First-principles data

MgO (magnesium oxide) (Fm-3m), Cr substituting for Mg, substituted fraction x = 1/27 by r²SCAN → lattice constant a 4.213 Å, mean distance from the doped site to its 6 nearest neighbours 2.150 Å, change in volume per atom 0.596 %
BaScAuS3 (Cmcm), (110) surface, 11.3 Å film by HSE06 → ionization energy 5.60 eV
antiperovskite Sr3SnO (Pm-3m) by PBEsol → formation energy -1.57 eV per atom
TaWMo, (100) film, about 13 Å thick, with Co for the outermost Mo by r²SCAN → density of states within about 0.2 eV of the Fermi level 0.830 states/eV per atom
HfTi3Cr3N7 (hafnium titanium chromium nitride) (R3m), Pb substituting for Ti (site 1 of 3), 11.1% Pb doping by r²SCAN (remark: doubtful) → density of states within about 0.4 eV of the Fermi level 0.271 states/eV per atom, spin polarisation near the Fermi level -30.78 %
ordered SnS0.5Se0.5 (Pmc21), atomically thin sheet, 1L by HSE06@PBE → electron affinity 3.06 eV
Pd-Al compound PdAl2 (Fm-3m), Ca substituting for Pd, 7.69% Ca doping by r²SCAN → density of states within about 0.4 eV of the Fermi level 0.329 states/eV per atom
ordered Mg0.5Zn0.5O (P2/m), Se substituting for O (next to 4 Mg and 2 Zn), substituted fraction x = 1/16 by PBEsol → calculated widest gap near the Fermi level 1.140 eV, calculated gap between filled and empty levels 1.140 eV; vs lab value: Mg0.5Zn0.5O (alloy): band gap 4.5 eV (film, metastable solid solution)
Ir-Rh-Al compound IrRhAl4 (C2/m) by PBEsol (remark: without LO-TO splitting) → highest zone-center phonon 437 cm⁻¹
Ge2TiSiO8 (Pmmm) by SevenNet-0 (machine-learned potential) → transverse speed of sound in a polycrystal 4.964 km/s, elastic Debye temperature 774.8 K
Zr-Ru-Fe-Sn compound ZrRuFeSn (F-43m), (110) facet, film thickness 4.4 Å by HSE06 → magnetic moment 0.52 μB per atom
Mg4Au5Al (P4/mmm), (101) surface, 12.7 Å film by PBEsol (remark: doubtful) → density of states within about 0.2 eV of the Fermi level 0.294 states/eV per atom